Simulation summary

DFT-PBEsol run on Σ29 (423)[11-2] symmetric tilt grain boundary in L12 Al3Sc (remark: not checked against measurements) finished: work of separation = 2.21 J/m^2
RPBE run on Σ27 (552)[1-10] symmetric tilt grain boundary in CsCl-type RhAl (remark: not checked against measurements) finished: work of separation = 2.33 J/m^2
RPBE run on the Σ37 (610)[001] symmetric tilt grain boundary in CsCl-type RuAl (remark: not checked against measurements) finished: work of separation = 3.51 J/m^2
RPBE run on Σ53 (950)[001] symmetric tilt grain boundary in bcc Ta (remark: not checked against measurements; may depend on the cell's size) finished: work of separation = 3.35 J/m^2
DFT-PBEsol run on (334) symmetrical tilt grain boundary with a Σ17 misorientation about [1-10] in face-centred cubic gold (remark: not checked against measurements; a lower structure may exist; the work of separation may be too high; may depend on the cell's size) finished: work of separation = 1.81 J/m^2
RPBE run on Σ85 (760)[001] symmetric tilt grain boundary in fcc Cu (remark: not checked against measurements; a lower structure may exist; may depend on the cell's size) finished: work of separation = 2.38 J/m^2
DFT-PBEsol run on Σ11 (7 7 10)/(1 1 14)[1-10] asymmetric tilt grain boundary in bcc Mo (remark: not checked against measurements) finished: work of separation = 4.84 J/m^2
RPBE run on (103) twin boundary in MnP-type NiSi (remark: not checked against measurements; a lower structure may exist; the cut leaves faces that lie above the crystal's plain ones) finished: work of separation = 3.03 J/m^2
DFT (r2SCAN) run on Σ29 (730)[001] symmetric tilt grain boundary in bcc W (remark: not checked against measurements) finished: work of separation = 5.18 J/m^2
DFT-PBEsol run on Σ5 (210)[001] symmetric tilt grain boundary in rock-salt ZrN (remark: not checked against measurements) finished: work of separation = 2.56 J/m^2
DFT (r2SCAN) run on Σ5 (310)[001] symmetric tilt grain boundary in CsCl-type NiAl (remark: not checked against measurements) finished: work of separation = 3.52 J/m^2
RPBE run on the hcp Ru(0001) / 7 B atoms per nm² / hcp Ru(0001) junction, listed from the bottom up, close-packed rows parallel (remark: the same calculation in r2SCAN missed its lab check; an idealized interface) finished: smallest work of separation among the possible fracture planes = 4.41 J/m^2
DFT-PBEsol run on (213) twin boundary in WSi2 with the C11b structure (remark: not checked against measurements) finished: work of separation = 4.62 J/m^2
DFT (r2SCAN) run on Σ99 (557)[1-10] symmetric tilt grain boundary in diamond-cubic C (remark: not checked against measurements; a lower structure may exist) finished: work of separation = 6.64 J/m^2
DFT-PBEsol run on [1-100](11-22) STGB of hcp Ti (remark: not checked against measurements; the work of separation may be too high; may depend on the cell's size; the boundary is a wide layer) finished: work of separation = 4.45 J/m^2
DFT (r2SCAN) run on (11-24) twin boundary in WC-type MoP (remark: not checked against measurements) finished: work of separation = 3.13 J/m^2
DFT (r2SCAN) run on the Σ17 (223)[1-10] symmetric tilt grain boundary in rock-salt HfN (remark: not checked against measurements; a lower structure may exist; the cut leaves faces that lie above the crystal's plain ones; may depend on the cell's size) finished: work of separation = 3.75 J/m^2
RPBE run on Σ55 (9-52)[11-2] symmetric tilt grain boundary in fcc Ir (remark: not checked against measurements) finished: work of separation = 3.71 J/m^2
hybrid DFT (HSE06) run on Σ5 (210)[001] symmetric tilt grain boundary in rock-salt MgO (remark: not checked against measurements) finished: work of separation = 1.98 J/m^2
DFT (r2SCAN) run on fluorite-type CoSi2(111)/H (8.2 nm⁻²)/CoSi2(111) junction with both leads Si-terminated, bottom layer named first, in-plane close-packed rows parallel, upper lead aligned with lower lead (remark: this method missed its lab check; an idealized interface) finished: smallest work of separation among the possible fracture planes = 2.38 J/m^2
RPBE run on the Σ27 (552)[1-10] symmetric tilt grain boundary in bcc Nb (remark: not checked against measurements) finished: work of separation = 3.12 J/m^2
DFT (r2SCAN) run on Σ33(441)[1-10] symmetric tilt GB in fcc Rh (remark: not checked against measurements; a lower structure may exist; the cut leaves faces that lie above the crystal's plain ones; may depend on the cell's size) finished: work of separation = 4.20 J/m^2
DFT-PBEsol run on B20 CoSi(001)/O/B20 CoSi(001) junction with 28.6 O atoms/nm², layers listed bottom to top, close-packed directions aligned (remark: the same calculation in r2SCAN missed its lab check; an idealized interface; the parted faces rebuild; a lower structure may exist) finished: smallest work of separation among the possible fracture planes = 0.84 J/m^2
RPBE run on C40 VSi2(0001)/Cl/C40 VSi2(0001) junction with 7 Cl atoms/nm², layers listed bottom to top, close-packed directions aligned (remark: the same calculation in r2SCAN missed its lab check; an idealized interface; a small or negative work is unsure) finished: smallest work of separation among the possible fracture planes = 0.04 J/m^2
RPBE run on bcc Mo(110) / 7.2 O atoms per nm² / hcp Ru(0001) junction, stack order bottom → top, 14:15 coincidence-lattice match, strained by at most 1.4%, twist angle 11° between consecutive crystals' close-packed rows (remark: the same calculation in r2SCAN missed its lab check; an idealized interface) finished: smallest work of separation among the possible fracture planes = 1.95 J/m^2
DFT (r2SCAN) run on Σ51 (551)[1-10] symmetric tilt grain boundary in CsCl-type IrAl (remark: not checked against measurements) finished: work of separation = 3.14 J/m^2
RPBE run on Σ3 (11 11 -7)/(-1 -1 17)[1-10] ATGB in fcc Al (remark: not checked against measurements; a lower structure may exist) finished: work of separation = 1.42 J/m^2
RPBE run on C40 NbSi2(0001)/Cl/C40 NbSi2(0001) junction with 6.7 Cl atoms/nm², layers listed bottom to top, close-packed directions aligned (remark: the same calculation in r2SCAN missed its lab check; an idealized interface; the parted faces rebuild) finished: smallest work of separation among the possible fracture planes = 0.17 J/m^2
DFT-PBEsol run on Σ13 (510)[001] symmetric tilt grain boundary in C11b MoSi2 (remark: not checked against measurements) finished: work of separation = 4.35 J/m^2
hybrid DFT (HSE06) run on Σ5 (430)/(100)[001] asymmetric tilt grain boundary in diamond-cubic Ge (remark: not checked against measurements) finished: work of separation = 1.94 J/m^2
DFT (r2SCAN) run on boundary of a (22-43) twin in WC (structure type WC) (remark: not checked against measurements) finished: work of separation = 4.44 J/m^2
DFT (r2SCAN) run on (032) twin in C54-type TiSi2, axis convention a < b < c (shortest to longest) (remark: not checked against measurements) finished: work of separation = 2.80 J/m^2